DFT results

formula; symmetry; system; theory; remark; surface energy γ [J/m2]; lab value
In5Ge; Cmmm, orthorhombic; (100)-oriented surface, 10.6 Å film; BEEF-vdW; doubtful: it includes the strain energy of another functional's geometry; 0.3; -
μ-phase Ta6Ni7; -; (10-11)-oriented surface, 8.2 Å film; r²SCAN; -; 3.0; -
SrAu2AgAl2; P-3m1, trigonal; (11-20)-oriented surface, 8.8 Å film; GGA-PBEsol; -; 1.0; -
CaRu2CP; Cmcm, orthorhombic; (100)-oriented surface, 5.7 Å film; r²SCAN; -; 1.8; -
YAuBi2; P4/nmm, tetragonal; (100)-oriented surface, 9.2 Å film; r²SCAN; doubtful: it includes the strain energy of another functional's geometry; 0.6; -
Mg2Pd3Sn3; P63/mcm; (11-20) surface, 7.9 Å film; BEEF-vdW; doubtful: it includes the strain energy of another functional's geometry; 0.9; -
Fe3Ga2; R-3m, rhombohedral; (10-11)-oriented surface, 13.5 Å film; GGA-PBEsol; -; 2.0; -
Ba2CuN2; I4/mmm, tetragonal; (100)-oriented surface, 8.0 Å film; HSE12s; doubtful: it includes the strain energy of another functional's geometry; 0.7; -
HgGaSbTe; R3m; (11-20) surface, 4.4 Å film; DFT-LDA; doubtful: it includes the strain energy of another functional's geometry; 0.3; -
MoRu3Si2; P4/mmm, tetragonal; (110)-oriented surface, 8.1 Å film; HSE; doubtful: it includes the strain energy of another functional's geometry; 2.5; -
VW2Cr3; P4/mmm, tetragonal; (101)-oriented surface, 11.2 Å film; GGA-PBEsol; -; 3.9; -
FePd3; I4/mmm, tetragonal; (100)-oriented surface, 7.7 Å film; GGA-PBEsol; -; 2.0; -
YAu2; I4/mmm, tetragonal; (001)-oriented surface, 8.9 Å film; r2SCAN+SOC; doubtful: it includes the strain energy of another functional's geometry; 1.4; -
BaSrPtO3; C2/m, monoclinic; (100)-oriented surface, 6.5 Å film; GGA-PBEsol; -; 0.6; -
TiPdZnAl; F-43m, cubic; (110)-oriented surface, 8.7 Å film; MS-PBEl; doubtful: it includes the strain energy of another functional's geometry; 1.4; -
Rb3CoH6; Fm-3m, cubic; (110)-oriented surface, 11.9 Å film; GGA-PBEsol; -; 0.4; -
Na2Cu2ZrS4; C2/m, monoclinic; (001)-oriented surface, 19.5 Å film; r²SCAN; -; 0.3; -
IrRh2CoAl4; R-3m, rhombohedral; (11-20)-oriented surface, 6.2 Å film; GGA-PBEsol; -; 2.2; -
YScAg4; P4/mmm, tetragonal; (101)-oriented surface, 10.0 Å film; GGA-PBEsol; -; 1.5; -
MnFe8; I4/mmm, tetragonal; (110)-oriented surface, 5.9 Å film; GGA-PBEsol; -; 3.0; -
Hf2CN; P4/nmm, tetragonal; (110)-oriented surface, 11.4 Å film; AM05; doubtful: it includes the strain energy of another functional's geometry; 1.9; -
In2AlN3; P-3m1; (10-10) surface, 10.9 Å film; r2SCAN+D3(BJ); -; 2.6; -
NbWMo4; Cmm2, orthorhombic; (100)-oriented surface, 7.9 Å film; r2SCAN+SOC; doubtful: it includes the strain energy of another functional's geometry; 3.5; -
ceria (CeO2); Fm-3m, cubic; (111)-oriented surface, 6.2 Å film; MACE-MPA-0 (machine-learned potential); -; 0.6; CeO2 (Fm-3m): mean surface energy = 1.16 J/m² (surface enthalpy, anhydrous surface, averaged over facets, calorimetry on nanoparticles)
Tb2Mo3Si4; P21/c, monoclinic; (010)-oriented surface, 6.8 Å film; PET-OMat-S (machine-learned potential); -; 1.9; -
SrIn2Bi; Pmmn, orthorhombic; (100)-oriented surface, 9.7 Å film; DFT-LDA; doubtful: it includes the strain energy of another functional's geometry; 0.5; -
AuCu5; Cmmm, orthorhombic; (100)-oriented surface, 9.2 Å film; r²SCAN; -; 1.6; -
barium manganese fluoride; Cmc21, orthorhombic; (010)-oriented surface, 22.6 Å film; HSEsol; "not the ground state; doubtful: it includes the strain energy of another functional's geometry"; 0.3; -
Ir3Co; P-6m2, hexagonal; (11-20)-oriented surface, 4.0 Å film; HSE; doubtful: it includes the strain energy of another functional's geometry; 2.7; -
HfAu5; C2/m, monoclinic; (100)-oriented surface, 13.2 Å film; HSE12s; doubtful: it includes the strain energy of another functional's geometry; 1.1; -
Mn3Co; Fm-3m, cubic; (110)-oriented surface, 4.0 Å film; HSE; doubtful: it includes the strain energy of another functional's geometry; 1.0; -
MoInO4; P21/c; (001) surface, 7.3 Å film; r²SCAN; doubtful: it includes the strain energy of another functional's geometry; 0.5; -